Simulation summary

Within r²SCAN, a Zn atom (bonded to 4 O and 1 H; to 4 O without the defect; 1.74 Å from the defect) at an O vacancy holding one H (charge -1; as H on metal; the missing O was bonded to 1 In and 2 Zn; nearest metals Zn at 1.7 Å, Zn at 1.9 Å, In at 2.1 Å, Zn at 3.3 Å and Zn at 3.5 Å) in amorphous oxide of In and Zn in the atomic ratio 1:1 (remark: such values missed their lab check; a learned potential made the glass; it may ionize in a larger cell; metals trap two of the electrons, and in HSE06 such forms are almost never as stable as charge +1) is found to have a C_Q (e²qQ/h) of ⁶⁷Zn of -23.1 MHz and a η<sub>Q</sub> of 0.57.